Calculated properties

When a Pca2_1 ZrO2 (010) slab in vacuum (7 cation layers) (polar c axis, bare surfaces) is calculated with r2SCAN+rVV10 (remark: not checked against measurements), the average bond length in cation layer 7 from the surface with the higher vacuum level is 2.088 Å.
We ran r2SCAN+rVV10 on a Pca2_1 HfO2 (001) slab in vacuum (8 cation layers) (polar along c, both faces bare and identified by their as-cleaved polarity) (remark: not checked against measurements; the film left that phase as it relaxed, and what it became depends on the search) and found that its mean bond length in cation plane 7 from the P+ surface is 2.114 Å and its mean bond length in cation plane 8 from the P+ surface is 2.053 Å.